Formula  Space group  System  Functional  Computed largest energy gap near the Fermi level [eV]  Computed energy separation between the highest filled and lowest empty states [eV]
KBiF6  P42/mcm  Sb substituting for Bi, 1 in 4  HSE06@PBE  5.282  5.282